aqueous [Co(H2P2O7)(H2O)4], octahedral, quartet, ligand bound by 2 phosphoryl O, protonated at phosphoryl O ×2; ligand, in any protonation state: pyrophosphate by B3LYP-D4/C-PCM with no outer waters → shortest bond length from Co to the ligand's phosphoryl O 2.091 Å, longest bond length from Co to the ligand's phosphoryl O 2.101 Å, shortest cobalt–water bond length 2.120 angstrom, Co–H2O bond length (max) 2.153 angstrom